Simulation summary

crystal & functional & work of separation [J/m2] & shortest interatomic distance across the interface [Å] & Φ(Y2BiO2) − Φ(Ni3N) [eV] \\
\hline
film of tetragonal Y2BiO2(101) on ε-Ni3N(10-11), fit 3 & r2SCAN+rVV10 & 2.21 & 1.90 & -0.989 \\